Calculated properties

Task: estimate the rev-vdW-DF2 result for CH3NCH2 adsorbed on Si-terminated ZrSi2(021) (axes c < a < b).
Answer: ΔZPE of adsorption 0.07 eV, Bader net charge Q_ads -1.30 e, adsorbate-induced work function change, one adsorbate per 0.92 nm² -0.67 eV and highest unscaled harmonic adsorbate frequency ω_max 2991 1/cm

Q: What does r²SCAN+rVV10//rev-vdW-DF2 give for the reaction CHCHO* → HCO* + CH* on W(110) (remark: not checked against measurements)?
A: The reaction energy at infinite separation of the adsorbed species is -1.01 eV.